Simulation summary

Within r²SCAN, Sr₂Sc₂(B₂O₅)(BO₃)₂ (space group P1̄, #2) is found to have a net spin moment of 0.00 Bohr magnetons per atom.
Within r2SCAN+U, orthorhombic YbMnO₃ (remark: the magnetic order is undecided) is found to have a net spin moment of 0.60 Bohr magnetons per atom.
Within r²SCAN, YNiIn2 (space group Cmcm) is found to have a net spin moment of 0.00 Bohr magnetons per atom.
FeBeB (space group Cmcm) was studied in r²SCAN, where its net spin moment equals 0.00 Bohr magnetons per atom.
GaV2O4 (space group I41/amd) was studied in r2SCAN+U, where its net spin moment equals 0.00 Bohr magnetons per atom.
Within r²SCAN, EuAgF₄ (space group I4₁/amd, #141) (remark: the magnetic order is undecided) is found to have a net spin moment of 1.00 Bohr magnetons per atom.
CuAu-ordered GaSb₀.₅As₀.₅ (space group P4̄m2, #115) was studied in r²SCAN, where its net spin moment equals 0.00 Bohr magnetons per atom.
V3B2 (space group P4/mbm) was studied in r²SCAN, where its net spin moment equals 0.00 Bohr magnetons per atom.
Within r²SCAN, Tb₂Rh₃Ga₅ (space group Ibam, #72) (remark: 4f moments left out) is found to have a net spin moment of 0.00 Bohr magnetons per atom.
Within r²SCAN, GaAsO4·H2O (space group P-1) is found to have a net spin moment of 0.00 Bohr magnetons per atom.
Pt₂ZrIn (space group Fm3̄m, #225) was studied in r²SCAN, where its net spin moment equals 0.00 Bohr magnetons per atom.
ordered Sb₂Se₂.₆₂₅S₀.₃₇₅ (space group P1̄, #2) was studied in r2SCAN+rVV10, where its net spin moment equals 0.00 Bohr magnetons per atom.
alpha-SnS (space group Pnma) was studied in rev-vdW-DF2, where its net spin moment equals 0.00 Bohr magnetons per atom.
Within r2SCAN+U, Mg₅VO₆ (space group P2/m, #10) is found to have a net spin moment of 0.00 Bohr magnetons per atom.
Within r²SCAN, Nd₃Te₄ (space group I4̄3d, #220) (remark: 4f moments left out) is found to have a net spin moment of 0.00 Bohr magnetons per atom.
Within r²SCAN, AlTeI (space group Pnnm, #58) is found to have a net spin moment of 0.00 Bohr magnetons per atom.
Within r²SCAN, ThHg2Sn (space group P4/mmm) is found to have a net spin moment of 0.00 Bohr magnetons per atom.
Eu₂ZnGe₃ (space group P6₃/mmc, #194) was studied in r²SCAN (remark: the magnetic order is undecided), where its net spin moment equals 0.00 Bohr magnetons per atom.
Within r²SCAN, OsGa2 (space group Fddd) is found to have a net spin moment of 0.00 Bohr magnetons per atom.
Within HSE06, Zn₃Cr₃O₈ (space group R3̄m, #166) is found to have a net spin moment of 0.57 Bohr magnetons per atom.
Within optB86b-vdW, BiGeTe₃ (space group P3̄1m, #162) is found to have a net spin moment of 0.00 Bohr magnetons per atom.
2H-BaCoO₃ was studied in r²SCAN (remark: the magnetic order is undecided), where its net spin moment equals 0.20 Bohr magnetons per atom.
Ga₄TiO₈ (space group C2/m, #12) was studied in HSE06, where its net spin moment equals 0.00 Bohr magnetons per atom.
Sr₂(O₂)F₂ (space group C2/m, #12) was studied in HSE06+D3, where its net spin moment equals 0.00 Bohr magnetons per atom.
Ba₄Fe₄O₁₁ (space group P1, #1) was studied in r2SCAN+U, where its net spin moment equals 0.14 Bohr magnetons per atom.
Within r2SCAN+U, Ag₅Cr₂F₁₂ (space group C2/m, #12) is found to have a net spin moment of 0.00 Bohr magnetons per atom.
Ba₃Ru₂O₇ (space group I4/mmm, #139) was studied in r²SCAN (remark: the magnetic order is undecided), where its net spin moment equals 0.34 Bohr magnetons per atom.
Within r²SCAN, Ruddlesden-Popper Sr₂TiO₄ is found to have a net spin moment of 0.00 Bohr magnetons per atom.
Within r²SCAN, T-type Yb₂S₃ (remark: the magnetic order is undecided) is found to have a net spin moment of 0.20 Bohr magnetons per atom.
Within r²SCAN, Ba₄Nb₄O₁₁ (space group P4/mmm, #123) is found to have a net spin moment of 0.00 Bohr magnetons per atom.
MnAl₂Si (space group P6₃/mmc, #194) was studied in OFR2, where its net spin moment equals 0.00 Bohr magnetons per atom.
α-GaPO₄ (space group P3₁21, #152) was studied in r²SCAN, where its net spin moment equals 0.00 Bohr magnetons per atom.